First-principles data

HSE06 run on CuNi [Pm-3m, No. 221], fixed IrCu cell finished: net magnetic moment = 0.39 μB per atom
LDA run on BCl5H3NPbSi [P21/m, No. 11] finished: mean electron effective mass = 1.96 electron masses
r²SCAN+D3(BJ) run on Bi2Te3-type In2Te3, under uniaxial strain of +2.25% in the [11-20] direction finished: density of states within about 0.2 eV of the Fermi level = 0.225 states/eV per atom, energy relative to the unstrained cell = 2.786 meV/atom, uniaxial stress, positive in tension = 1.277 GPa
PBEsol run on AlGaNb2 [C2/c, No. 15] finished: volume = 16.4 Å³ per atom